When Na3Y2ScO6 [C2/m] is calculated with r2SCAN, the ΔEf is -3.1 eV per atom.
When Na2DyTmSe4 [P2/m, #10] is calculated with r2SCAN+rVV10, the average volume per atom is 25 Å³ per atom.
We ran r2SCAN on TiCu6Zn5 [Cmmm, #65] and found that its ε″ (interband, 3 eV) is 11 and its ε″ (interband, 5 eV) is 8.4.
When CdSe6Br2 [C2/m, #12] is calculated with r2SCAN+rVV10 shifted to the HSE06 gap, the static refractive index n(0) is 2.55, the high-frequency dielectric constant is 6.53, the index of refraction n for 589 nm light is 2.85, the long-wavelength birefringence is 0.329, the double refraction for 589 nm light is 0.265 and the absorption threshold for vertical transitions at α = 1 μm⁻¹ is 2.24 eV.